Task: estimate the PBEsol result for TiNi2Cu (space group Pmmn) (r2SCAN structure, axes a < c < b).
Answer: G/A (ballistic) across (111) 0.640 ×10¹⁵ S/m²

Q: What does HSE06 ΔSCF give for an O atom (bonded to 2 Si at 1.65 to 1.66 Å with an angle of 156°; 1.9 Å from the defect's centre; at the interface) at a Si vacancy (charge 0; 0.6 Å into the Si from the interface) in a stack of (001)Si/SiO2 structure (model no. 3) (remark: atoms' shifts narrowly missed their lab check; one small model of the interface; includes a wider rearrangement of the stack; atoms move off their sites)?
A: The O 1s core-level shift relative to the same atom in the defect-free structure is 0.13 eV.

Q: What does r2SCAN give for Ta_i in m-HfO2 (net spin moment: 0 μB for charge +5, 1 μB for charge +4) (remark: the same atoms are lower as another defect; an unsure charge correction; from an extrapolated curve; such barriers missed their lab check, and real ones can be far lower)?
A: The classical e⁻ capture barrier (CCD curve crossing, q_initial = +5) is 1.45 eV.

Q: What does r2SCAN give for C trapped at a vacancy of Al in TiAl3 (space group I4/mmm) (the lowest of the inequivalent Al sites) (remark: not checked against measurements)?
A: The log₁₀ cv for 50% C trapping at 100 °C (cv in vacancies per host atom) is -8.3, the log₁₀ cv for 50% C trapping at 400 °C (cv in vacancies per host atom) is -5.0 and the log₁₀ cv for 50% C trapping at 800 °C (cv in vacancies per host atom) is -3.5.

Task: estimate the LAK + Boltzmann transport with a constant relaxation time result for shandite-type Pd3Tl2S2 (crystal structure from r2SCAN) (remark: the same calculation in r2SCAN missed its lab check on Hall coefficients for a constant mean free path; a component's sign depends on the scattering that is assumed).
Answer: ordinary RH (B ∥ a, B → 0, 295 K) -4.74 ×10⁻¹⁰ m³/C, 295 K low-field ordinary Hall coefficient (B along c, electrons negative, holes positive) -0.210 ×10⁻¹⁰ m³/C and ordinary Hall effect (OHE) coefficient averaged over orientations at 295 K (weak field, negative for electrons) -3.23 ×10⁻¹⁰ m³/C

Q: What does LC-ωPBE + transition-state theory with a kT/h prefactor give for a Si dangling bond (backed by three C) near the interface of SiO2 on the polar faces of 4H-SiC (0.8 Å into the 4H-SiC from interface 1, the Si face, (0001), of 4H-SiC against SiO2, total charge 0, reaction: Si• + HF → Si-F + H) (remark: one path at one site in one model; the released atom ends up bonded, not free; more than one step, with one saddle converged; not checked against measurements)?
A: The log10 of the forward rate constant (s⁻¹) from the ZPE-corrected barrier at 125 °C is -2.3, the log10 of the forward rate constant (s⁻¹) from the ZPE-corrected barrier at 400 °C is 4.1, the log10 of the ZPE-corrected reverse rate constant in s⁻¹ at 125 °C is -27.4 and the log10 of the ZPE-corrected reverse rate constant in s⁻¹ at 400 °C is -10.7.

Q: What does ωB97X-D3(BJ) give for gaseous TaOCl (name: chlorooxotantalum) (remark: a ground state's spin is unsure; lacks the spin-orbit correction)?
A: The Ta–O distance is 1.695 Å, the Ta–Cl distance is 2.278 Å and the chlorine–tantalum–oxygen angle is 113 deg.

Q: What does r2SCAN on HSE06 geometries give for B on Si's site next to C on Si's site in α-quartz SiO2 (space group P3221) (charge 0, spin 1/2, about C1 symmetry, nucleus: Si with 4 O at 1.60 to 1.66 Å, 1.66 Å from the atom with the most spin) (remark: the isotropic part lacks core polarization)?
A: The Fermi-contact hyperfine coupling a for silicon-29 is 41.6 MHz and the anisotropic ²⁹Si hyperfine constant b (A∥ = a + 2b) is 0.75 MHz.

Q: What does ωB97M-V//r2SCAN+rVV10 give for a neutral In atom on Ga's site in clean GaN(0001)-2×2 with Ga adatoms, strained by −3.0% in its plane (surface cell area 0.99 nm²) (remark: r2SCAN+rVV10 missed its lab check)?
A: The segregation energy from the fifth atomic layer to the top atomic layer (a site that bears an adatom) (negative if favourable) is -0.85 eV and the third-atomic-layer segregation energy referenced to the fifth atomic layer (negative if exothermic) is 0.00 eV.

Q: What does PBEsol ΔSCF on r2SCAN geometries give for the P_Si-H_i complex in 4H-SiC (4H polytype, charge 0, on the Si site with 4 C at 1.89 to 1.90 Å, atom: C with 1 P at 1.84 Å and 3 Si at 1.89 to 1.92 Å, 1.8 Å from the defect) (remark: such values missed their lab check)?
A: The ΔEB(C 1s) relative to the same site in the perfect lattice is 0.51 eV and the C 1s binding energy minus its site-averaged value in the defect-free lattice is 0.48 eV.

Q: What does PBEsol on rescaled r2SCAN geometries give for a free-standing 3.08 nm thick (111) film of Rh (space group Fm-3m) (14 atomic layers, 300 K, current along [10-1]) (remark: not checked against measurements; functionals differ widely on its moments)?
A: The ballistic conductance normalised to width is 73.5 G₀/nm, the ballistic Landauer conductance per cross-sectional area G/A is 1.86 ×10¹⁵ S/m², the ballistic conductance per area normalized to the bulk value is 0.801 and the σ/σ_bulk (same constant τ) is 0.660.

Q: What does RPBE//rev-vdW-DF2 give for the reaction N2H4* + F* → NH2NH* + HF* on the Ir(111) surface (remark: not checked against measurements)?
A: The reaction energy at infinite separation of the adsorbed species is -0.39 eV.

Q: What does r2SCAN-D4//ωB97X-D3(BJ) give for the gas-phase ion-pair formation e⁻ + TeH(SiMe3) → TeH⁻ + SiMe3⁺ + e⁻ (remark: not checked against measurements)?
A: The thermodynamic threshold (T = 0 K) is 7.09 eV.

Q: What does r2SCAN+rVV10 on rescaled rev-vdW-DF2 geometries give for a subsurface Cl interstitial in NiSi(111) (Ni/Si termination) (axes b < a < c, 1.3 Cl atoms/nm², most stable site 2.15 to 4.3 Å deep) (remark: the same calculation in rev-vdW-DF2 missed its lab check on pure metals; a whole plane shifted sideways, so it may depend on the slab's size; metastable, as a structure with a displaced host atom lies over 1 eV lower)?
A: The reaction energy for HCl(g) → Cl(absorbed) + ½ H2(g) (negative if exothermic) is 5.68 eV and the energy with respect to surface-adsorbed Cl is 7.40 eV.

Task: estimate the binary-encounter-Bethe (BEB) theory on Hartree-Fock orbitals with an ωB97M-V threshold result for gaseous SiF3(OEt) (name: ethoxytrifluorosilane) (remark: not checked against measurements).
Answer: maximum total electron-impact ionization cross section 10.8 Å² and energy of the electron-impact ionisation cross-section maximum 101 eV

Task: estimate the r2SCAN result for the (31-44) twin interface in WC with the WC-type structure (remark: not checked against measurements).
Answer: work of decohesion to relaxed, pristine free surfaces 4.49 J m-2 and bulk cleavage energy on the grain boundary planes 8.45 J m-2

Task: estimate the RPBE result for Cu3 cluster on Cu(111) (most stable cluster geometry obtained, surface reaction not included) (remark: the same calculation in r2SCAN+rVV10 missed its lab check).
Answer: energy per atom to break the cluster up completely into isolated adatoms on the surface 0.15 eV, dissociation energy for loss of one atom as an isolated adatom 0.30 eV, energy per metal atom referenced to the bulk phase of the metal 0.55 eV and average binding energy per atom of the supported cluster, free-atom reference (positive = bound) 2.48 eV

Task: estimate the PBEsol result for polar orthorhombic (Pca21) HfO2 with Nb on 3.12% of the cation sites and N on 1.56% of the anion sites (zero external stress, single Hf31NbO63N SQS cell, concerted ferroelectric switching by O migration across the cation layers via Pbcm) (remark: the same calculation in r2SCAN+rVV10 missed its lab check; real films switch at far lower fields).
Answer: intrinsic Ec from the steepest slope of the path (forward) 20.4 MV/cm and Ec (intrinsic, max. path slope, backward) 20.4 MV/cm

Task: estimate the a collision-limit estimate on CCSD(T)//PBE0-D3(BJ) with Lindemann falloff result for the gas-phase reaction Al(CH3CH(CH3)O)(C2H5)2 → Al(CH3CH(CH3)O)(C2H5) + C2H5 (remark: not checked against measurements).
Answer: upper-limit log10 k (k in s⁻¹) at 300 °C with 100 Pa of N2 as bath gas -8.9

Q: What does PBEsol ΔSCF on r2SCAN+rVV10 geometries give for a Si atom (in H3OSi; bonded to 2 H and O, and to O of the surface) of the adsorbed product of the step O-SiH3* + H2O → O-SiH2(OH)* + H2 (earlier: SiH3(NiPr2) binds at O-H and loses NiPr2 as HNiPr2) on amorphous InGaZnO4 surface with OH at an areal density of 6.9 nm⁻² (surface coverage 0.86 nm⁻²) (remark: its lab check passed, but had no case like this; one small patch, and a learned potential made the glass; the surface is metastable, as it has a lower form; the product may have lower forms)?
A: The Si 2p3/2 XPS binding energy referred to the vacuum level of the surface before adsorption and calibrated to a single measured peak is 106.06 eV.

Task: estimate the r2SCAN result for the H_i-O_i complex in alpha-Al2O3 (space group R-3c, #167) (charge +1, C1 symmetry, local vibrational mode: the 2nd highest of 4, a bend or wag of H across its bond to O).
Answer: mode kinetic energy fraction on the defect H 0.98 and vibration angle of the defect's H atom with respect to the c-axis 57 deg

Q: What does ωB97M-V/C-PCM//B3LYP-D4 give for Si-H bond cleavage in Si(SiH3)3-H (Si cluster model) by aqueous NH3 (adduct-free direct alternative to the lowest reaction path identified, at 1 M etchant with 3 more explicit waters) (remark: this method missed its lab check)?
A: The ΔG‡ at 25 °C (maximum rise in G from the reactants or any prior minimum) is 177.9 kJ/mol.

Task: estimate the r2SCAN result for an O atom (bonded to 2 In and 1 Ga; 2.81 Å from the defect) at an O vacancy (charge +2; the missing O was bonded to 3 In; nearest metals In at 2.6 Å, In at 2.6 Å, In at 2.7 Å, In at 3.1 Å and In at 3.5 Å) in non-crystalline In–Ga–Zn oxide with [In]:[Ga]:[Zn] = 3:1:1 (remark: such values missed their lab check; a learned potential made the glass).
Answer: C_Q(¹⁷O) -5.45 MHz and asymmetry ηQ of the quadrupole coupling tensor 0.84

Task: estimate the HSE06 on r2SCAN geometries result for an O atom (bonded to 1 In and 2 Ga; 2.92 Å from the defect) at interstitial H (charge -1; as H on metal; nearest metals Zn at 1.6 Å, In at 2.1 Å, Ga at 2.7 Å, Zn at 2.8 Å and In at 3.2 Å) in amorphous In-Ga-Zn oxide (In:Ga:Zn = 2:1:1) (remark: such values missed their lab check; a learned potential made the glass; usually not the lowest form at this charge).
Answer: C_Q(¹⁷O) 5.84 MHz

Q: What does r2SCAN with spin–orbit coupling give for NiRhAs (space group P4/nmm, #129) (crystal structure from r2SCAN)?
A: The G/A (ballistic) across (001) is 0.217 ×10¹⁵ S/m², the G/A (ballistic) across (100) is 0.283 ×10¹⁵ S/m², the G/A (ballistic) across (110) is 0.256 ×10¹⁵ S/m², the G/A (ballistic) across (101) is 0.266 ×10¹⁵ S/m² and the G/A (ballistic) across (111) is 0.254 ×10¹⁵ S/m².

Q: What does ωB97M-V without VV10//ωB97X-D3(BJ) give for gaseous Ru(allyl)(CO) (name: (allyl)(carbonyl)ruthenium)?
A: The magnitude of the dipole moment is 2.07 D.

Q: What does PBE0-D3(BJ)//ωB97X-D3(BJ) give for gaseous BF3(py) (name: trifluoro(pyridine)boron) (remark: not checked against measurements)?
A: The vertical ionisation energy (VIE) is 10.84 eV, the first adiabatic ionization energy (cation fragmented but still loosely held together) is 9.84 eV, the EA_v is 0.58 eV, the electron affinity (adiabatic) is 1.00 eV and the VDE of the anion is 1.27 eV.

Task: estimate the r2SCAN result for a Zn atom (bonded to 4 O; 3.53 Å from the defect) at interstitial H (charge -1; as H on metal; nearest metals Zn at 1.7 Å, In at 1.9 Å, Ga at 2.9 Å, Zn at 3.4 Å and Zn at 3.5 Å) in non-crystalline In–Ga–Zn oxide with [In]:[Ga]:[Zn] = 1:1:2 (remark: not checked against measurements; a learned potential made the glass; usually not the lowest form at this charge; without the cell's charged background, about 0.2 eV higher per unit of positive charge; with the core hole its sign may differ).
Answer: initial-state Zn 1s binding energy relative to the average for zinc in the defect-free film -0.02 eV and initial-state Zn 1s core-level binding energy shift relative to the same atom in the defect-free structure 0.31 eV

Q: What does r2SCAN+rVV10//rev-vdW-DF2 give for H loss from NH2N* to give NHN* and H* on the N-terminated (10-11) facet of epsilon-TaN (remark: the same calculation in rev-vdW-DF2 missed its lab check)?
A: The Ea from the adsorbed reactant is 0.98 eV.

Q: What does ωB97X-D3(BJ) give for gaseous LaCl3(NH3)⁺ (doublet, cation of: amminetrichlorolanthanum)?
A: The Hirshfeld partial charge on lanthanum is 1.02 e, the minimum Hirshfeld charge on a single Cl atom is -0.24 e, the maximum Hirshfeld partial charge among the Cl atoms is -0.04 e, the Hirshfeld charge on the NH3 ligand is 0.30 e, the net Hirshfeld spin population at the La site is 0.01 and the min. Hirshfeld spin on one Cl atom is 0.00.

Task: estimate the B3LYP-D4/C-PCM result for the second transition state in the aqueous cleavage of the B-O bond of B(OH)2-OSi(OH)3 (a cluster model of borosilicate glass) by OH⁻ with N(CH3)4⁺ (3 further explicit waters, etchant at 1 mol/L, its parts already together, associative path; at this point: B-O breaks).
Answer: B-O bond distance (bond to the leaving group) 2.090 Å and magnitude of the imaginary vibrational frequency 210 1/cm

Task: estimate the LAK + Boltzmann transport result for fcc copper (110) substrate with a thin melt-quenched tantalum overlayer (26×10¹⁴ atoms/cm² in the layer, 2-sample average, 108 Å² lateral cell) (remark: the same calculation in r2SCAN missed its lab check; a learned potential made the layer; so thin a layer can crystallize, which makes the result depend on the cell).
Answer: fraction of drift momentum lost in surface scattering, 1 - p (0 if specular) 1.000, resistivity size-effect coefficient per surface, Δρ × t, thick-film limit, average over current directions 13.19 μΩ cm nm, (ρ_film − ρ0)·t/2 for a thick film with two identical surfaces, j ∥ [1-10] 13.13 μΩ cm nm and (ρ_film − ρ0)·t/2 for a thick film with two identical surfaces, j ∥ [001] 13.25 μΩ cm nm